DFT results

| compound | space group | case | theory | remark | result |
|---|---|---|---|---|---|
| La2PdAu3Ge4 | P4mm | In substituting for Au (5-fold site), 1 in 12 | r2SCAN+SOC | - | density of states N(E) averaged over approximately EF ± 0.4 eV 0.356 states/eV per atom |
| Nb1 Sb1 Si1 (101) | P4/nmm | film thickness 13.3 Å | vdW-DF-C09 | doubtful: it includes the strain energy of another functional's geometry | surface formation energy 1.99 J/m² |
| ordered Hf₀.₅Ti₀.₅Se₁.₅Te₀.₅ | Pm | - | optB88-vdW | - | density of states N(E) averaged over approximately EF ± 0.4 eV 0.321 states/eV per atom |
| Cu1 Hf1 P2 (101) | P4/nmm | film thickness 9.9 Å | DFT (PBEsol) | - | density of states N(E) averaged over approximately EF ± 0.2 eV 0.445 states/eV per atom |
| Zr3Rh2AuAl3 | P-62m | (10-10) surface, 12.5 Å film | WC | - | density of states N(E) averaged over approximately EF ± 0.2 eV 0.651 states/eV per atom |
| CsCuF3 | I4/mcm | neutral F vacancy (6-fold site), 30-atom cell, from the pure elements | r2SCAN meta-GGA | - | formation enthalpy 3.31 eV |
| Ga5 Ge1 (010) | Cmmm | film thickness 11.9 Å | PET-MAD-S 1.6 (machine-learned potential) | - | surface formation energy 0.55 J/m² |
| Ta2 Ti2 Zn1 (010) | Fmmm | film thickness 6.5 Å | r2SCAN meta-GGA | - | surface formation energy 2.07 J/m² |
| Al1 Co1 Ti2 | I4/mmm | neutral titanium antisite on the cobalt site, vs. pure elements, 32 atoms/cell | BEEF-vdW | doubtful: it includes the strain energy of another functional's geometry | formation enthalpy 1.41 eV |
| Bi1 Fe1 O4 | Cmmm | neutral oxygen self-interstitial, calculated in a cell of 24 atoms | HSE12 | doubtful: the cells may be in different spin or electronic states, so their differences needn't come from the stated change | net spin magnetic moment per cell 16 μ_B |
| Mg3 Zr4 | I4/mmm | - | r2SCAN meta-GGA | - | density of states N(E) averaged over approximately EF ± 0.2 eV 0.649 states/eV per atom |
| Co2 Rh3 Ru1 (11-20) | P3m1 | film thickness 5.3 Å | HISS | - | calculated energy band gap 0.00 eV |
| Br1 Cl3 Sb1 | P1 | tellurium-for-bromine substitution (site 1 of 2), 1 out of 6 | r2SCAN+D3(BJ) | - | net spin magnetic moment per cell 1 μ_B; highest spin magnetic moment among all atomic sites 0.378 μ_B |
| As2 Be1 K4 | R-3m | neutral beryllium antisite on the arsenic site, calculated in a cell of 49 atoms | HSE06 hybrid DFT | - | calculated largest spacing between adjacent energy levels near the Fermi level 0.900 eV; calculated energy gap between occupied and unoccupied states 0.900 eV; net spin magnetic moment per cell 3 μ_B; highest spin magnetic moment among all atomic sites 0.415 μ_B |
| ordered Fr₄HgAs₁.₅P₀.₅ | Pm | - | PET-MAD-S 1.6 (machine-learned potential) | - | polycrystalline shear wave velocity 1.026 km s⁻¹; Debye temperature from elastic wave velocities 94.43 K |
| Mn1 Rh1 Te1 (110) | F-43m | film thickness 6.4 Å | r2SCAN+SOC | doubtful: it includes the strain energy of another functional's geometry | surface formation energy 0.92 J/m² |